First-principles data

## CoPd2F9 [P-3]
r2SCAN results
volume: 12.3 Å³ per atom

## TaNb4Sb4 [I4/m]
r2SCAN+rVV10 results
volume: 21.1 Å³ per atom

## CuAl3As2Se2 [P-4m2]
r2SCAN+rVV10 results
volume: 22.0 Å³ per atom

## Ti2VMo2 [I4/mmm]
r2SCAN results
volume: 15.6 Å³ per atom

## YAs5O14 [Pnma]
r2SCAN results
volume: 14.4 Å³ per atom

## Y3Pd2In3 [P-62m]
r2SCAN results
volume: 23.4 Å³ per atom

## Cu4AuAl [C2/m]
r2SCAN results
volume: 12.9 Å³ per atom

## Ni3Ga7 [Im-3m]
r2SCAN results
volume: 14.6 Å³ per atom